Calculated properties

a MgPt2Ga(10-10) slab in P6_3/mmc (11.0 Å film) was studied in rev-vdW-DF2, where its calculated energy band gap equals 0.00 eV.
Mn2Co4SnPb in P4/mmm was studied in WC, where its density of states N(E) averaged over approximately EF ± 0.4 eV equals 0.468 states/eV per atom, its spin polarisation near the Fermi level equals 43.52 %, its largest atomic spin magnetic moment equals 3.143 Bohr magnetons, its MAE per atom (> 0 for easy axis) equals -0.005 meV atom⁻¹, its E_MCA/V (easy axis positive) equals -0.062 MJ/m³ and its orbital magnetic moment of the most magnetic element equals 0.034 Bohr magnetons.
BaCa3O4 in Pm-3m was studied in HSE06, where its G_VRH equals 59.89 GPa, its E_VRH equals 149.4 GPa, its Hill-averaged Poisson ratio equals 0.247, its polycrystalline longitudinal sound velocity equals 6.547 km s⁻¹, its transverse sound velocity vt of the polycrystalline aggregate equals 3.794 km s⁻¹ and its ΘD (elastic) equals 497.1 K.
Within r2SCAN, a neutral Ne interstitial defect in AuAg2In in P4/mmm (32-atom cell) is found to have a density of states N(E) averaged over approximately EF ± 0.4 eV of 0.289 states/eV per atom.
Within vdW-DF3-opt2, La2Ir4ZnGe3 in P-4m2 is found to have a density of states N(E) averaged over approximately EF ± 0.4 eV of 0.543 states/eV per atom.
Within HSE06, a neutral vacant O site (site 4 of 5) in LiMnPO5 in P-1 (32-atom cell) is found to have a mean outward NN displacement Δr around the defect of 0.836 angstrom and a largest displacement of a host atom of 0.856 angstrom.
Within PBEsol, a neutral Te vacancy in MgTe in Imm2 (under +0.5% of biaxial strain in the (110) plane, 32-atom cell, Mg-rich) is found to have a formation enthalpy of 1.82 eV.
A Se-for-O substitution in Sr3GeO in Pnma (1 in 8) was studied in r2SCAN, where its a-axis lattice constant equals 7.338 angstrom, its unit-cell parameter b equals 10.26 angstrom, its cell length c equals 7.208 angstrom, its average distance from the impurity site to the 6 nearest atoms equals 2.879 angstrom and its relative variation of the volume per atom equals 5.210 %.
A Ni-for-Ru substitution in YRu2GeP in I4mm (1 in 10) was studied in PBEsol, where its density of states N(E) averaged over approximately EF ± 0.4 eV equals 0.420 states/eV per atom.
Within LDA, a Se-for-O substitution (site 1 of 3) in a sheet of AsO2 (1 in 16) (remark: doubtful) is found to have an electron affinity of 4.39 eV.
a Ca6PdBi2(10-10) slab in P-62m (14.5 Å film) was studied in HSE06 (remark: doubtful: it includes the strain energy of another functional's geometry), where its surface energy per unit area equals 0.49 J m-2.
TaAg2Pt2 in Cm was studied in SevenNet-0 (machine-learned potential), where its transverse sound velocity vt of the polycrystalline aggregate equals 1.692 km s⁻¹ and its ΘD (elastic) equals 223.3 K.
A neutral F interstitial in FrAgGeF6 in P312 (27-atom cell) was studied in r2SCAN, where its largest displacement of a host atom equals 0.919 angstrom.
Within optB88-vdW, neutral As on the S site (site 1 of 2) in Y6BiAs2S3 in P-1 (36-atom cell, from the pure elements) (remark: doubtful: it includes the strain energy of another functional's geometry) is found to have a formation enthalpy of 1.22 eV.
Within N12, a Fe2Ni3Cu(110) slab in P4/mmm (7.0 Å film) is found to have a workfunction of 4.28 eV.
Within r2SCAN, the (010) surface of Ga2AlBAs4 in Cm (3.8 Å film) is found to have an electron affinity of 3.76 eV.